Calculated properties

crystal  space group  system  theory  remark  result  experiment
cubic Ti-Mn-Co-Sn compound TiMnCoSn  F-43m, no. 216  Mo<sub>Mn</sub> center, 1 in 8  DFT (LDA)  doubtful: it includes the strain energy of another functional's geometry  substitutional energy 1.0 eV  -
cubic Ca-Mg-Ag compound CaMgAg<sub>4</sub>  F-43m, no. 216  -  DFT-HSE06  -  mean density of states in a window of roughly ±0.4 eV centred on E<sub>F</sub> 0.378 states/eV per atom  -
monoclinic Ga<sub>8</sub>Al<sub>2</sub>AsPSb<sub>8</sub>  Cm, no. 8  -  PET-OMat-S (machine-learned potential)  -  longitudinal wave speed c<sub>L</sub> in a polycrystal 4.197 km/s; transverse elastic wave velocity in the polycrystal 2.435 km/s; Debye temperature from elastic wave velocities 263.3 K  -
orthorhombic Mg-Cd-Ag-Cu compound Mg<sub>2</sub>Cd<sub>3</sub>AgCu<sub>2</sub>  C222, no. 21  -  DFT-HSE06  -  formation energy per atom -0.1 eV atom⁻¹  -
tetragonal CuIn<sub>5</sub>S<sub>4</sub>Se<sub>4</sub>  P-42m, no. 111  -  r²SCANh  -  theoretical widest gap in the density of states around E<sub>F</sub> 1.230 eV; theoretical highest occupied to lowest unoccupied eigenvalue gap 1.230 eV  CuIn5S4Se4 (phase not stated): band gap = 1.3 eV (film, spray-pyrolysed)
hexagonal titanium nickel germanide TiNi<sub>6</sub>Ge<sub>6</sub>  P6/mmm, no. 191  -  MACE-MPA-0 (machine-learned potential)  -  c<sub>44</sub> 68.72 GPa; ν<sub>H</sub> 0.297; longitudinal wave speed c<sub>L</sub> in a polycrystal 5.708 km/s; transverse elastic wave velocity in the polycrystal 3.068 km/s; Debye temperature from elastic wave velocities 429.1 K  -
triclinic MoCo<sub>3</sub>Si<sub>2</sub>Ge<sub>2</sub>  P1, no. 1  -  DFT-r2SCAN  -  mean density of states in a window of roughly ±0.4 eV centred on E<sub>F</sub> 0.737 states/eV per atom; MoCo<sub>3</sub>Si<sub>4</sub>–MoCo<sub>3</sub>Ge<sub>4</sub> mixing energy (R3 endmembers as reference) 27.07 meV atom⁻¹  -
Au-In-Sn compound Au<sub>2</sub>InSn  -  (100)-oriented film, about 8 Å thick ({11-20} on the underlying hexagonal axes)  DFT-HSE06  -  WF 4.4 eV  -
TaWMo  I4mm  (110) surface, 13.5 Å film  WC  -  WF 4.7 eV  -
orthorhombic Ir-Zn-Ga compound Ir<sub>3</sub>Zn<sub>2</sub>Ga  Cmmm, no. 65  -  SevenNet-0 (machine-learned potential)  -  arithmetic mean of the Voigt and Reuss shear moduli 43.94 GPa; E<sub>VRH</sub> 124.0 GPa; ν<sub>H</sub> 0.411; longitudinal wave speed c<sub>L</sub> in a polycrystal 4.372 km/s; transverse elastic wave velocity in the polycrystal 1.697 km/s; Debye temperature from elastic wave velocities 237.1 K  -
tetragonal calcium nickel silicide CaNi<sub>4</sub>Si<sub>6</sub> (001) surface  I-42m, no. 121  12.6 Å film  DFT-r2SCAN  -  avg. NN distance r<sub>NN</sub> 2.279 Å; film thickness (nucleus to nucleus) 11.89 Å; shortest interatomic distance d<sub>min</sub> 2.151 Å  -
orthorhombic vanadium platinum arsenide V<sub>12</sub>Pt<sub>3</sub>As  Pmmm, no. 47  neutral Pt<sub>V</sub> center (site 2 of 5), 32-atom cell  vdW-DF3-opt1  -  mean density of states in a window of roughly ±0.4 eV centred on E<sub>F</sub> 1.079 states/eV per atom  -
monoclinic Nb-Mo compound Nb<sub>10</sub>Mo  C2/m, no. 12  -  DFT-PBEsol  -  bulk modulus B<sub>0</sub> 189 GPa  -
orthorhombic KIO<sub>2</sub>F<sub>2</sub>  Pca2<sub>1</sub>, no. 29  Ge<sub>I</sub> center, 1 in 4  DFT (LDA)  -  theoretical widest gap in the density of states around E<sub>F</sub> 3.319 eV; theoretical highest occupied to lowest unoccupied eigenvalue gap 0.297 eV  -
cubic chromium manganese ruthenium antimonide CrMnRuSb  F-43m, no. 216  neutral v<sub>Mn</sub> center, 32-atom cell, from the pure elements  DFT-PBEsol  doubtful  defect formation energy 0.9 eV  -
tetragonal Ca-Sc-Zn compound CaSc<sub>4</sub>Zn<sub>5</sub> (101) surface  P4/mmm, no. 123  6.6 Å film  DFT (LDA)  doubtful: it includes the strain energy of another functional's geometry  E<sub>surf</sub> 1.6 J m-2  -
tetragonal La-Ga-Al compound LaGaAl<sub>3</sub> (100) surface  I4mm, no. 107  4.3 Å film  BEEF-vdW  doubtful: it includes the strain energy of another functional's geometry  E<sub>surf</sub> 1.0 J m-2  -
monoclinic strontium lithium bismuth telluride SrLiBiTe<sub>3</sub>  P2<sub>1</sub>/m, no. 11  -  DFT-r2SCAN  -  formation energy per atom -1.0 eV atom⁻¹  -
Hf2ZrTiN4  P3m1  O substituting for N (next to 6 Hf), 1 in 16  DFT-PBEsol  -  substitutional energy -1.5 eV  -
tetragonal Mg-Ag-Ga compound Mg<sub>4</sub>AgGa<sub>5</sub> (110) surface  P4/mmm, no. 123  8.5 Å film  r²SCAN+SOC  -  mean density of states in a window of roughly ±0.2 eV centred on E<sub>F</sub> 0.368 states/eV per atom  -
trigonal lanthanum rhodium indium silicide La<sub>3</sub>RhIn<sub>3</sub>Si<sub>2</sub>  P31m, no. 157  neutral In<sub>La</sub> center, 27-atom cell, from the pure elements  AM05  doubtful: it includes the strain energy of another functional's geometry  defect formation energy 2.3 eV  -
hexagonal Ba-Sr-Au compound BaSrAu<sub>4</sub> (11-20) surface  P6/mmm, no. 191  9.5 Å film  PBEsol+D3(BJ)  -  mean density of states in a window of roughly ±0.2 eV centred on E<sub>F</sub> 0.376 states/eV per atom  -
Cu4P4As7N  P1  -  PET-MAD-S 1.6 (machine-learned potential)  -  transverse elastic wave velocity in the polycrystal 2.599 km/s; Debye temperature from elastic wave velocities 327.6 K  -
Mg-La compound Mg<sub>3</sub>La  -  (0001)-oriented film, about 8 Å thick, with Sc for the outermost La  DFT-r2SCAN  -  theoretical E<sub>g</sub> 0.0 eV  -
orthorhombic Au-Ga-Sn compound Au<sub>2</sub>GaSn<sub>2</sub> (010) surface  Cmc2<sub>1</sub>, no. 36  13.0 Å film  vdW-DF-cx  -  WF 4.1 eV  -
orthorhombic Hf<sub>3</sub>MoC<sub>3</sub>N  Amm2, no. 38  -  PBEsol+DMFT  -  largest paramagnetic-state d-shell local moment at long times 0.150 μB; maximum equal-time d-shell moment 1.744 μB; quasiparticle mass enhancement 1.087  -
Y3RhPd2InSn2  Cm  neutral Pd interstitial, 27-atom cell, from the pure elements  r²SCAN+rVV10  -  defect formation energy 1.5 eV  -
Cr-Ru compound Cr<sub>4</sub>Ru  -  (100)-oriented film, about 10 Å thick ({210} on the underlying cubic axes), with W for the outermost Cr  DFT-HSE06  -  mean density of states in a window of roughly ±0.2 eV centred on E<sub>F</sub> 0.603 states/eV per atom  -
triclinic KCN<sub>6</sub>O<sub>2</sub> (010) surface  P-1, no. 2  12.1 Å film  DFT-HSE06  -  electron affinity χ 2.9 eV  -
rhombohedral InGeTe<sub>3</sub>  R-3, no. 148  ultrathin sheet, 1 layer  MACE-MPA-0+D3(BJ) (machine-learned potential)  -  formation energy per atom -0.1 eV atom⁻¹  -
MnAu8Cu2  -  (110) film, about 8 Å thick (on the ordered crystal's own axes), with Pd for the outermost Au  DFT-HSE06  doubtful  spin polarization ratio near the Fermi energy -5.75 %  -
monoclinic Au<sub>2</sub>SbF<sub>8</sub>  C2/m, no. 12  ultrathin sheet, 2 layers  SCAN+rVV10  -  WF 8.1 eV  -